Computed values

Q: What does r2SCAN+U give for NaFePdF6 (P312)?
A: The enthalpy of formation is -2.31 eV/atom.

Task: estimate the r2SCAN+rVV10 result for RuOClF2 (P42/mnm, No. 136).
Answer: enthalpy of formation -1.34 eV/atom

Q: What does PBE give for InBaNaP2 (P21/c, No. 14)?
A: The enthalpy of formation is -0.70 eV/atom.

Q: What does r2SCAN+rVV10 give for Mg2MnPBr3 (P3m1)?
A: The enthalpy of formation is -1.32 eV/atom.

Q: What does r2SCAN give for Pt4Pd4Co2Si (P4/mmm, No. 123)?
A: The enthalpy of formation is -0.21 eV/atom.

Q: What does r2SCAN give for Be4Co3As (R-3m, No. 166)?
A: The enthalpy of formation is -0.07 eV/atom.

Task: estimate the r2SCAN+U+rVV10 result for FeAgOBr2 (P21/c, No. 14).
Answer: enthalpy of formation -0.84 eV/atom

Task: estimate the r2SCAN result for PtAuF6 (C2/c).
Answer: enthalpy of formation -1.30 eV/atom

Task: estimate the r2SCAN+rVV10 result for BiK2Br6 (P21/c, No. 14).
Answer: enthalpy of formation -1.22 eV/atom

Q: What does r2SCAN give for CuBaNaRb7 (P-3m1, No. 164)?
A: The enthalpy of formation is 0.03 eV/atom.

Q: What does r2SCAN+U+rVV10 give for vanadium(II) chloride (Fd-3m, No. 227)?
A: The enthalpy of formation is -1.62 eV/atom.
Measurements on VCl2 (CdI2 type, P-3m1) find a formation enthalpy of -110 kcal/mol (298 K).

Q: What does r2SCAN+rVV10 give for SnHgCa (R3m, No. 160)?
A: The enthalpy of formation is -0.60 eV/atom.

Task: estimate the PBE result for AlCr2B2 (Pmmn, No. 59).
Answer: enthalpy of formation -0.43 eV/atom

Task: estimate the r2SCAN+rVV10 result for RbV2As2 (I4/mmm).
Answer: enthalpy of formation -0.56 eV/atom

Task: estimate the r2SCAN result for ZrSCl (I-4m2, No. 119).
Answer: enthalpy of formation -1.89 eV/atom

Task: estimate the r2SCAN result for MoH (F-43m, No. 216).
Answer: enthalpy of formation 0.17 eV/atom